First-principles data

crystal & system & theory & remark & result \\
\hline
cation-codoped polar orthorhombic Hf0.5Zr0.5O2 containing La (6.25% of cation sites) and Ta (6.25% of cation sites) & (001) thin film, in-plane biaxial strain 0%, one Hf14Zr14La2Ta2O64 quasirandom supercell, homogeneous ferroelectric switching along the polar/spacer layer-exchange path & HSE06 on r2SCAN+rVV10 geometries & - & computed bandgap energy (at the transition state) 5.5 eV \\
cation–anion codoped Pca2₁ ZrO2 (Y on 6.25% of cation sites, Cl on 3.12% of anion sites) & 0 GPa, Zr30Y2O62Cl2 quasirandom supercell, single configuration & HSE06 on r2SCAN+rVV10 geometries & not checked against measurements & computed bandgap energy (counting any defect levels) 5.4 eV \\
AlN in the flat-layer P6_3/mmc-type hexagonal structure (planarity imposed), with Ca on 16.7% and Zr on 16.7% of cation sites & εxx = εyy = +1% referred to the wurtzite phase's (0001) plane, one SQS realization, Al32Ca8Zr8N48 & r2SCAN+rVV10 & the same calculation in HSE06 missed its lab check & computed bandgap energy (counting any defect levels) 1.0 eV \\
AlN in the flat-layer P6_3/mmc-type hexagonal structure (planarity imposed), with Ca on 16.7% and Hf on 16.7% of cation sites & εxx = εyy = +2% referred to the wurtzite phase's (0001) plane, one SQS realization, Al32Ca8Hf8N48 & HSE06 on r2SCAN+rVV10 geometries & this method missed its lab check & computed bandgap energy (counting any defect levels) 1.9 eV \\
polar orthorhombic (Pca21) HfO2 with Gd on 12.5% of the cation sites and compensating vacancies on 3.12% of the O sites & (111) film at -2% biaxial strain, one quasi-random Hf28Gd4O62 cell & HSE06 on r2SCAN+rVV10 geometries & not checked against measurements; 4f levels left out & computed bandgap energy (counting any defect levels) 5.4 eV \\
Zn0.67Mg0.33O (wurtzite), Zr content 2.08% of cation sites, compensating cation vacancies 2.08% of cation sites & zero stress, single Zn30Mg16ZrO48 SQS, lowest-energy unconstrained switching path found, 48 f.u. reversed & HSE06 on r2SCAN+rVV10 geometries & - & computed bandgap energy (at the transition state) 3.5 eV \\
R3c LiNbO3 with a 180° domain wall on (11-20) & Y wall, -1% biaxial strain perpendicular to the polar axis & HSE06 on r2SCAN+rVV10 geometries & not checked against measurements & computed bandgap energy (of a single domain, on the supercell's k-mesh) 5.0 eV; computed bandgap energy (with the walls, on the supercell's k-mesh) 4.5 eV; valence band maximum referenced to the monodomain VBM 0.08 eV; conduction band minimum relative to that of a single domain -0.40 eV \\
wurtzite ZnO alloyed with Na and B at 16.7% and 16.7% of the cation sites, respectively & zero stress, single Zn32Na8B8O48 SQS, lowest-energy unconstrained switching path found, 48 f.u. reversed & HSE06 on r2SCAN+rVV10 geometries & - & computed bandgap energy (at the transition state) 2.8 eV \\
Sc-V co-doped m-ZrO2 (P21/c), 6.25 cat% Sc and 6.25 cat% V & 0 GPa, Zr28Sc2V2O64 quasirandom supercell, single configuration & HSE06 on r2SCAN+rVV10 geometries & not checked against measurements & computed bandgap energy (counting any defect levels) 3.3 eV \\